First-principles data

Formula & Symmetry & Case & Method & Remark & Result \\
\hline
ordered Mg$_{0.25}$Cd$_{0.25}$Zn$_{0.5}$Se & #111 & - & GGA-PBEsol & doubtful & static permittivity 9.7 \\
Sn$_5$Si$_7$ & #8 & P = 3 GPa & PET-OMAD-S (machine-learned potential) & - & volume 25.6 Å³/atom \\
PdSbAs & #31 & - & HSE & without LO-TO splitting & top optical phonon 236 cm-1 \\
Ca$_2$YGa$_3$ & #123 & - & revTPSS & doubtful: it includes the strain energy of another functional's geometry & energy of formation -0.52 eV/atom \\
CdIr$_2$Sn$_2$ & #164 & biaxially strained by +1% in the (0001) plane & PBEsol+SOC & - & density of states within about 0.2 eV of the Fermi level 0.492 states/eV per atom \\
Sb$_4$AlNAs$_4$ & #82 & +1% [110] uniaxial strain & HSE & - & volume 24.6 Å³/atom \\
Ta$_2$CoNi$_3$ & #166 & - & r2SCAN+rVV10 & - & energy of formation -0.19 eV/atom \\
Sc2ZrTiAu8 & I4/mmm & - & rMS-RPBEl & - & density of states within about 0.4 eV of the Fermi level 0.364 states/eV per atom; spin polarisation near the Fermi level 20.10 %; largest spin moment on one atom 0.735 μB \\